With r2SCAN+U and HSE06, we obtain for α-MoMnO$_4$ (space group C2/m) a vibrational frequency with the highest IR intensity of 707 1/cm, a highest infrared intensity among the vibrational modes of 896 km/mol, an infrared intensity sum of 4167 km/mol and an ω$_{LO}$,max of 992 1/cm.
With r2SCAN and HSE06, we obtain for CuK$_6$Si$_2$O$_8$ (space group P$\bar{1}$) a vibrational frequency with the highest IR intensity of 902 1/cm, a highest infrared intensity among the vibrational modes of 1514 km/mol, an infrared intensity sum of 6545 km/mol and an ω$_{LO}$,max of 993 1/cm.